We ran r2SCAN on Cu2Au7Al2 in C2/m and found that its per-atom electron population of the occupied Cu(3d) states is 9.8, its mean energy of the filled copper 3d states measured from the Fermi level is -2.84 eV, its per-atom electron population of the occupied Au(5d) states is 9.7, its mean energy of the filled gold 5d states measured from the Fermi level is -4.86 eV, its per-atom electron population of the occupied Al(3p) states is 2.6 and its mean energy of the filled aluminum 3p states measured from the Fermi level is -4.58 eV.

We ran r²SCAN+U on Na3Mn(BO3)(PO4) in P21/m and found that its per-atom electron population of the occupied O(2p) states is 5.1 and its occupied O 2p band center relative to the valence band maximum is -3.12 eV.